First-principles data

At the ωB97X-D3(BJ) level, the reactant complex of the gas-phase protolysis TaH3Cp2 + CH3SH → TaH3(CH3S)Cp + CpH (singlet) shows an entropy at 298 K and 1 bar relative to the separated reactants of -139.2 J/(mol K) and a total Hirshfeld charge on the first reactant's atoms of 0.00 e.

At the ωB97X-D3(BJ) level, the product complex of the gas-phase ligand exchange Al(C2H5)2(CH3) + Zn(C2H5)2 → Al(C2H5)3 + Zn(C2H5)(CH3) (singlet) shows an entropy at 298 K and 1 bar relative to the separated reactants of -206.1 J/(mol K), a C-Zn distance (additional bond between the two reactants) of 2.20 Å, a C-Zn Mayer bond order (additional bond between the two reactants) of 0.46 and a total Hirshfeld charge on the first reactant's atoms of -0.03 e.

At the ωB97X-D3(BJ) level, the reactant complex of the gas-phase reaction HfI4 + Si(OH)(CH3)(OSiH3)2 → Hf(OSi(CH3)(OSiH3)2)I3 + HI (singlet; second reactant: a molecular model of a silanol beside a methyl; surface modeled: a low-k organosilicate) shows an entropy at 298 K and 1 bar relative to the separated reactants of -212.4 J/(mol K), a Hf-O distance (additional bond between the two reactants) of 2.33 Å, a Hf-O Mayer bond order (additional bond between the two reactants) of 0.29 and a total Hirshfeld charge on the first reactant's atoms of -0.24 e.

At the ωB97X-D3(BJ) level, an intermediate of the gas-phase ligand exchange MoHF5 + BH3 → MoH2F4 + BH2F (singlet, with both the old and the new bonds, off the path) shows an entropy at 298 K and 1 bar relative to the separated reactants of -148.9 J/(mol K), a Mo-B distance (additional bond between the two reactants) of 2.58 Å, a Mo-B Mayer bond order (additional bond between the two reactants) of 0.23 and a total Hirshfeld charge on the first reactant's atoms of 0.09 e.

At the ωB97X-D3(BJ) level, the product complex of the gas-phase reaction Mo(N(CH3)2)4 + cyclo[NHSiH2NHSiH2] → Mo(cyclo[NSiH2NHSiH2])(N(CH3)2)3 + HN(CH3)2 (singlet; second reactant: a molecular model of a silazane ring of two Si; surface modeled: silicon nitride) (remark: a structure keeps a stray imaginary mode) shows an entropy at 298 K and 1 bar relative to the separated reactants of -178.0 J/(mol K).

At the ωB97X-D3(BJ) level, the reactant complex of the gas-phase ligand exchange Ni(EtCp)2 + Al(CH3)3 → Ni(EtCp)(CH3) + Al(EtCp)(CH3)2 (triplet) shows an entropy at 298 K and 1 bar relative to the separated reactants of -186.5 J/(mol K), a total Hirshfeld charge on the first reactant's atoms of 0.25 e and a net spin population on the first reactant's atoms of 1.97.

According to ωB97X-D3(BJ), the product complex of the gas-phase ligand exchange Ir(acac)3 + AlH3 → IrH(acac)2 + AlH2(acac) (singlet; acac: acetylacetonate) has an entropy at 298 K and 1 bar relative to the separated reactants of -144.9 J/(mol K), a Ir-Al distance (additional bond between the two reactants) of 2.64 Å, a Ir-Al Mayer bond order (additional bond between the two reactants) of 0.29, a Ir-H distance (additional bond between the two reactants) of 1.77 Å, a Ir-H Mayer bond order (additional bond between the two reactants) of 0.34 and a O-Al distance (additional bond between the two reactants) of 2.06 Å.

According to ωB97X-D3(BJ), the reactant complex of the gas-phase protolysis RuCl4 + (CH3)2NNH2 → Ru(CH3N(CH3)NH)Cl3 + HCl (singlet) (remark: a ground state's spin is unsure) has an entropy at 298 K and 1 bar relative to the separated reactants of -187.5 J/(mol K).

According to ωB97X-D3(BJ), an intermediate of the gas-phase oxidative addition RuCl2(CO)2 + SiH2Cl2 → RuH(SiHCl2)Cl2(CO)2 (singlet, with both the old and the new bonds) has an entropy at 298 K and 1 bar relative to the separated reactants of -178.0 J/(mol K), a Ru-Cl distance (additional bond between the two reactants) of 2.55 Å, a Ru-Cl Mayer bond order (additional bond between the two reactants) of 0.34, a Cl-Si distance (additional bond between the two reactants) of 2.87 Å, a Cl-Si Mayer bond order (additional bond between the two reactants) of 0.19 and a total Hirshfeld charge on the first reactant's atoms of -0.15 e.

At the ωB97X-D3(BJ) level, the reactant complex of the gas-phase oxidative addition Rh(EtCp) + HBr → RhH(EtCp)Br (triplet) shows an entropy at 298 K and 1 bar relative to the separated reactants of -125.0 J/(mol K), a total Hirshfeld charge on the first reactant's atoms of -0.15 e and a net spin population on the first reactant's atoms of 1.93.

According to ωB97X-D3(BJ), the pre-reaction complex of the gas-phase protolysis Ru(CH3O)F4 + CH3OH → Ru(CH3O)2F3 + HF (quartet) has an entropy at 298 K and 1 bar relative to the separated reactants of -166.9 J/(mol K), a total Hirshfeld charge on the first reactant's atoms of -0.24 e and a net spin population on the first reactant's atoms of 2.99.

According to ωB97X-D3(BJ), the reactant complex of the gas-phase protolysis Sc(Me-amd)Cp2 + HCl → Sc(Me-amd)CpCl + CpH (singlet; Me-amd: N,N'-dimethylacetamidinate) has an entropy at 298 K and 1 bar relative to the separated reactants of -160.1 J/(mol K) and a total Hirshfeld charge on the first reactant's atoms of 0.12 e.

According to ωB97X-D3(BJ), the product complex of the gas-phase protolysis Ir(EtCp)(CO)2 + HCl → IrCl(CO)2 + EtCpH (singlet; EtCpH: 1-ethylcyclopentadiene) has an entropy at 298 K and 1 bar relative to the separated reactants of -140.0 J/(mol K) and a total Hirshfeld charge on the first reactant's atoms of 0.24 e.

According to ωB97X-D3(BJ), the reactant complex of the gas-phase ligand exchange MoOF4 + Al(N(CH3)2)3 → MoO(N(CH3)2)F3 + Al(N(CH3)2)2F (singlet) has an entropy at 298 K and 1 bar relative to the separated reactants of -180.3 J/(mol K), a O-Al distance (additional bond between the two reactants) of 1.91 Å, a O-Al Mayer bond order (additional bond between the two reactants) of 0.53 and a total Hirshfeld charge on the first reactant's atoms of -0.06 e.

According to ωB97X-D3(BJ), the reactant complex (RC) for the abstraction IrCl(CO)3(g) + CH3(g) → Ir(CO)3(g) + CH3Cl(g) (doublet) has an entropy at 298 K and 1 bar relative to the separated reactants of -143.8 J/(mol K), a Ir-C distance (additional bond between the two reactants) of 2.15 Å, a Ir-C Mayer bond order (additional bond between the two reactants) of 0.82, a total Hirshfeld charge on the first reactant's atoms of 0.08 e and a net spin population on the first reactant's atoms of 0.82.

At the ωB97X-D3(BJ) level, the reactant complex of the gas-phase protolysis Al(CH3)(NH2)Cl + NH3 → Al(NH2)2Cl + CH4 (singlet) shows an entropy at 298 K and 1 bar relative to the separated reactants of -131.5 J/(mol K) and a total Hirshfeld charge on the first reactant's atoms of -0.32 e.